First-principles data

Crystal; Symmetry; System; Method; Remark; Result
CdI2-type HfS₂; -; hafnium-site cobalt (Co_Hf); HSE06; this method missed its lab check on levels; free-to-bound emission linewidth at 300 K (electron capture in charge state 0) 0.30 eV
a-InGaZnO (In:Ga:Zn = 2:3:1); -; "Ga atom (bonded to 4 O; 3.80 Å from the defect) at an O vacancy with one H 3.9 Å away (charge -1; as H on metal; the missing O was bonded to 1 In, 2 Ga and 1 Zn; the metals nearest to the vacant site are Zn at 1.5 Å, Ga at 1.8 Å, Ga at 2.1 Å, Zn at 2.6 Å and In at 3.6 Å)"; r2SCAN; "such values missed their lab check; a learned potential made the glass; metals trap two of the electrons, and in HSE06 such forms are almost never as stable as charge +1"; "⁷¹Ga quadrupole coupling C_Q (eQV_zz/h) 17.1 MHz; electric-field-gradient (EFG) asymmetry η 0.82"
cubic AsGa; -; arsenic-site selenium paired with gallium-site magnesium (Se_As–Mg_Ga), defect charge of 0; r2SCAN; "such values missed their lab check; one k-point can split like atoms by about 0.3 eV"; "initial-state As 3d core-level shift (CLS) in binding energy vs. pristine bulk, mean over 3 atoms 3.2 Å from the defect centre -0.52 eV; initial-state As 3d core-level shift (CLS) in binding energy vs. pristine bulk, mean over 5 atoms 4.2 Å from the defect centre 0.08 eV; initial-state As 3d core-level shift (CLS) in binding energy vs. pristine bulk, mean over 3 atoms 5.0 Å from the defect centre 0.10 eV"
a rearranged form of α-cristobalite SiO2(101) with NH2, after adsorbing 2.5 HCl per nm²; -; 1.63 nm² cell; HSE06//r²SCAN+rVV10; the surface is metastable, as it has a lower form; E_vac(modified) − E_vac(unmodified), each relative to the potential deep in the slab 1.33 eV
reactant-complex minimum on the gas-phase potential energy surface for the protolysis In(CH₃)₃ + CH₃C(O)OH → In(CH₃C(O)O)(CH₃)₂ + CH₄; -; calculated as a singlet; ωB97X-D3(BJ); -; "distance between the H and C atoms that become bonded in the reaction 2.04 Å; MBO of the H–C bond that forms in the reaction 0.10"
amorphous Ga-Zn oxide (Ga:Zn = 1:5); -; "O atom (bonded to 4 Zn; 3.17 Å from the defect) at an O vacancy (charge 0; the missing O was bonded to 4 Zn; nearest metals Zn at 1.3 Å, Zn at 1.7 Å, Zn at 1.8 Å, Zn at 2.9 Å and Zn at 3.5 Å)"; r2SCAN; "such values missed their lab check; a learned potential made the glass"; "¹⁷O quadrupole coupling C_Q (eQV_zz/h) -3.14 MHz; electric-field-gradient (EFG) asymmetry η 0.20"
monoclinic HfO₂; P2₁/c, #14; hafnium-site lutetium paired with oxygen-site carbon (Lu_Hf–C_O), charge +2, spin 1/2, on the O site with 3 Hf at a mean 2.08 Å, about C1 symmetry, nucleus: O with 4 Hf at 2.12 to 2.28 Å, 2.56 Å from the atom with the most spin; r²SCAN on HSE06 geometries; -; "¹⁷O quadrupolar coupling constant CQ -1.07 MHz; integrated spin magnetization in the atom's Voronoi volume 0.021 electrons"
Si(100)-(2×1) with Br-saturated dimers (1 Br on each dimer Si); -; one impact of a neutral 25 eV Br atom, incident along the surface normal, on a trajectory passing 0.93 Å from the Br atom 2.1 Å above the top and 0.70 Å from the Si atom at the top, substrate at 0 K; r²SCAN molecular dynamics; one trajectory, not a mean; "kinetic energy of the retained atoms at the end of the 674 fs run 7.36 eV; rise in the system's potential energy when the run ends at 674 fs 7.43 eV; energy dissipated by the damping representing the surrounding solid by the end of the 674 fs run 9.97 eV"
aqueous conversion of [Hf(C3H2O4)(OH)(H2O)5]⁺ (square antiprismatic, singlet, ligand bound by 2 carboxyl O) to [Hf(C3H2O4)(OH)(H2O)3]⁺ (octahedral, singlet, ligand bound by 2 carboxyl O); -; "balanced by liquid water; ligand, in any protonation state: malonate"; LC-ωPBE-D3(BJ)/SMD//B3LYP-D4 with no outer waters; not checked against measurements; standard Gibbs energy difference (products − reactants) at 25 °C -22.5 kJ mol⁻¹
Ru(0001), with a quarter layer of O in hcp hollows (2×2); -; "band of the skeletal bend at N bonded to two C and Ti (mixed with the skeletal bend at Ti bonded to three N, two O and three Ru; 2 modes per cell) at the reacting site after the step Ti(NMe2)4 → Ti(NMe2)3* + NMe2*, 1.0 nm² cell"; r²SCAN+rVV10; "such values missed their lab check in r2SCAN+rVV10; the product may have lower forms"; "lowest harmonic frequency in the band 349 1/cm; highest harmonic normal-mode frequency within the band 370 1/cm"
4H-SiC (P63mc) doped with cadmium to 1.3×10²¹ cm⁻³ (2.78% of the carbon sites); -; periodic supercell, dopant charge state q = 0, h site next to 4 Si, undoped r2SCAN cell parameters, site point group 3m, SOC not included; r2SCAN; "not checked against measurements; another form is close in energy, and other methods may prefer it"; "calculated mean energy of the third-lowest impurity band in the gap (above the valence band edge) 2.38 eV; calculated bottom of the third-lowest impurity band in the gap (above the valence band edge) 2.00 eV; calculated top of the third-lowest impurity band in the gap (above the valence band edge) 2.63 eV; filling of the third-lowest impurity band in the gap 20 %; share on Cd of the third-lowest impurity band in the gap 27 %; share on Cd's neighbors of the third-lowest impurity band in the gap 28 %"
dissociation of adsorbed HCOOH to adsorbed CHOH and O on Rh(111) with 1.9 preadsorbed acetylacetonate ligands per nm²; -; 1.57 nm² cell, acac: acetylacetonate; RPBE//rev-vdW-DF2; not checked against measurements; reaction energy with each species adsorbed separately 0.58 eV
the gas-phase abstraction Al(C2H5)3 + H → Al(C2H4)(C2H5)2 + H2; -; -; ωB97M-V//ωB97X-D3(BJ); -; "Eckart tunneling correction factor for the highest transition state at 100 °C 1.3; Eckart tunneling correction factor for the highest transition state at 200 °C 1.2; Eckart tunneling correction factor for the highest transition state at 300 °C 1.1; Eckart tunneling correction factor for the highest transition state at 400 °C 1.1"
reaction H₃PO₄ + Zr(OH)₃(OZrF(OH)₂) → ZrF(OH)₂(OP(O)(OH)₂) + Zr(OH)₄ in water; -; undissociated solutes at 1 mol L⁻¹ in pure water, no explicit solvent molecules; LC-ωPBE-D3(BJ)/SMD//B3LYP-D4; checked against only a few measurements; G(products) − G(reactants) at 25 °C -16.3 kJ mol⁻¹
a single Ni adatom on Cu(110) under 3% of biaxial compression; -; -; r²SCAN+rVV10; -; "adatom–Cu bond length (shortest) at the lowest-barrier diffusion transition state 2.28 Å; Δz from the clean surface's topmost atom, at the saddle point of the hop with the lowest activation energy 0.83 Å; net Bader charge at the saddle point of the lowest-energy hopping path -0.10 e; abs(μ_spin) on the adatom (Hirshfeld, easiest-hop saddle) 0.25 μ_B"
zinc-blende SiGe; F-43m; P on Ge's site next to interstitial F, an ordered alloy, charge 0, C3v symmetry, local vibrational mode: the 2nd highest of 5, 2-fold degenerate; HSE06 at r²SCAN's lattice; -; harmonic vibrational frequency (64-site supercell, single k-point) 447 1/cm
amorphous InGaZnO₄; -; "O atom (bonded to 1 In, 1 Ga and 1 Zn; 3.02 Å from the defect) at an O vacancy holding one H (charge -1; as H on metal; the missing O was bonded to 1 In, 1 Ga and 1 Zn; nearest metals Zn at 1.7 Å, In at 1.9 Å, Ga at 2.3 Å, Ga at 2.6 Å and Ga at 3.1 Å)"; HSE06 on r²SCAN geometries; "such values missed their lab check; a learned potential made the glass; it may ionize in a larger cell; metals trap two of the electrons, and in HSE06 such forms are almost never as stable as charge +1"; ¹⁷O quadrupole coupling C_Q (eQV_zz/h) 5.39 MHz
(0001) surface of hexagonal La₂O₃, initially bare, after adsorbing 5.8 HBr per square nanometre; -; simulation cell with a 1.20 nm² cross-section parallel to the surface; r²SCAN+rVV10; a rebuilt layer, which a real surface needn't reach; "mean Bader charge before modification of surface O bonded to 1 H of the added atoms -1.41 e; mean net atomic charge (Bader) after modification, surface O with 1 added H neighbours -1.35 e; pre-modification average O–La back-bond distance (bonds that remain unbroken) at surface O sites that bind 1 added H 2.665 Å; average length of the unbroken O–La back bonds after surface modification, for surface O atoms with 1 added H attached 2.725 Å"
surface reaction SiH₂I₂* → SiHI₂* + H* on the (100) face of δ-Ni₂Si (lattice axes ordered b < a < c) with Ni termination and 22.9 preadsorbed Ni per nm²; -; 1.05 nm² of surface per periodic cell; optB88-vdW//rev-vdW-DF2; "the same calculation in rev-vdW-DF2 missed its lab check on clean surfaces' barriers; the saddle is mainly another motion than the bond's breaking; further bonds break past the saddle"; Ea,app (from the gas-phase reactant) -1.54 eV
an extra Y atom in silicon-rich hydrogenated amorphous silicon nitride (SiN:H) with 13% H; -; charge +1, mean over cells; r2SCAN; "not checked against measurements; the glass is a bond-switching model"; diffusion barrier for 10 Å of travel starting at the global-minimum site 3.53 eV
gallium zinc oxide (amorphous, 5 Ga per 1 Zn); -; "O atom (of a hydroxyl; neighbours Ga at 1.89 Å (which has 4 O), Ga at 1.89 Å (4 O); H at 0.973 Å; 0.97 Å from the defect) at interstitial H (charge +1; as a hydroxyl; nearest metals Ga at 2.4 Å, Ga at 2.4 Å, Ga at 2.8 Å, Ga at 3.0 Å and Ga at 3.1 Å)"; r2SCAN; "not checked against measurements; a learned potential made the glass; without the cell's charged background, about 0.2 eV higher per unit of positive charge; with the core hole its sign may differ"; "O 1s binding energy shift without final-state effects, relative to the O average in the defect-free film 1.17 eV; O 1s BE shift (initial state only, same atom, defective minus pristine) 1.68 eV"
polar orthorhombic (Pca21) ZrO₂ with Sc on 6.25% of the cation sites and Mo on 3.12% of the cation sites; -; cell and ions relaxed to zero stress, single Zr₂₉Sc₂MoO₆₄ SQS cell; LDA; not checked against measurements; calculated Eg (counting any defect levels) 1.94 eV
MgO; Fm-3m; Ti on Mg's site next to interstitial H, charge 0, C3v symmetry; HSE06 at r²SCAN's lattice; -; H–Ti bond length at the defect 1.618 Å
B at the Σ3 (110) twist grain boundary in bcc W; -; interstitial, 1.17 solute atoms per nm²; PBEsol with spin–orbit coupling + Landauer transport; "the same calculation in r2SCAN missed its lab check on pure metals' clean boundaries; the functionals differ widely on the added resistance; may not be converged"; "RA_doped − RA_clean -0.14 fΩ m²; specific resistance 1.50 fΩ m²; average probability of electron reflection 52.9 %; area-normalised Landauer conductance, G/A 0.3529 ×10¹⁵ S/m²"
β-Si3N4(0001) with 6.0 NH2 and 6.0 NH per nm²; -; "reaction N-ZrCl3* + NH3 → N-ZrCl2(NH2)* + HCl (co-reactant's ligand exchange; following N-H* + ZrCl4 → N-ZrCl3* + HCl; the grafted Zr is bonded to one N and three NH2 of the surface), 1.50 nm² cell"; ωB97M-V//r²SCAN+rVV10; "r2SCAN+rVV10 missed its lab check on barriers; the saddle may be that of another motion"; Ea,rev (largest minimum-to-saddle rise) 1.07 eV
alpha-AlF₃(112̄0); -; reaction Al* + 3 F* + 2 CO(g) → Al vacancy + AlF3(CO)2(g) at a top Al atom (originally bonded to 5 F), simulation cell with a 1.39 nm² cross-section parallel to the surface; r²SCAN+rVV10; not checked against measurements; overall reaction energy, normalised to the number of atoms removed 3.11 eV
cubic In₂O₃; -; indium-site zinc paired with indium-site tin (Zn_In–Sn_In), charge +1, spin 1/2, on the In site with 6 O at a mean 2.19 Å and the In site with 6 O at a mean 2.19 Å, about C1 symmetry, nucleus: In with 6 O at 2.15 to 2.27 Å, 2.27 Å from the atom with the most spin; DD-PBE0 on HSE06 geometries; "a lower, rearranged state exists; the isotropic part lacks core polarization"; "¹¹⁵In isotropic hyperfine constant -56.5 MHz; axial hyperfine parameter b for indium-115 (with A∥ = a + 2b) -1.84 MHz"
a-InGaZnO (In:Ga:Zn = 10:1:1); -; "In atom (bonded to 5 O; to 6 O without the defect; 2.48 Å from the defect) at an O vacancy (charge 0; the missing O was bonded to 4 In; nearest metals In at 1.7 Å, In at 2.0 Å, In at 2.5 Å, In at 2.9 Å and Zn at 3.7 Å)"; LAK on r²SCAN geometries; "such values missed their lab check, which had only other elements; a learned potential made the glass"; QCC C_Q for In-115 311 MHz
V_O–NH complex near the HfO₂/Si(001) interface; -; depth 0.3 Å into a-HfO₂ above interface 1, the upper Si(001) face; HISS; "one site in one model; the defect moves or rebonds away from this site; a nearby site is lower; not checked against measurements"; "NH-radical binding energy (bound if >0), q = 0 before and after binding 5.85 eV; NH binding energy vs. the free radical, positive when bound, EF at the Si CBM 5.85 eV"
α-Al2O3; R-3c; Ca on Al's site next to Si on Al's site, charge +2, spin 1, about C1 symmetry, nucleus: Si with 6 O at 1.80 to 1.84 Å, part of the defect, 5.28 Å from the atom with the most spin; r²SCAN on HSE06 geometries; the isotropic part lacks core polarization; "Fermi-contact hyperfine coupling a for silicon-29 0.50 MHz; b(²⁹Si) (A∥ = a + 2b) -0.08 MHz"
ZrO₂(1̄11) (monoclinic, hydroxylated, bridging OH at 4.5 nm⁻²); -; "O atom (bonded to C and Hf, and to Zr of the surface; one of 2 alike) of intact adsorbed Hf(OMe)4, coverage 0.75 × 10¹⁴ cm⁻²"; r²SCAN+rVV10; a bond of the surface opens; "O-C bond distance 1.42 Å; O-Hf bond distance 2.08 Å; O(adsorbate)-Zr(surface) bond distance 2.27 Å; vertical distance above the highest heavy atom of the adsorbate-free surface 0.7 Å"
diamond-cubic Ge; Fd-3m; B on Ge's site next to S on Ge's site, at the measured lattice, charge +1, C3v symmetry, atom: the defect's S, with 3 Ge as neighbours; r2SCAN; -; "on-site force constant along the stiffest axis (all other atoms fixed) 6.85 eV/Å²; middle eigenvalue of the on-site force-constant matrix with all other atoms held fixed 6.85 eV/Å²; on-site force constant along the softest direction (all other atoms fixed) 4.05 eV/Å²"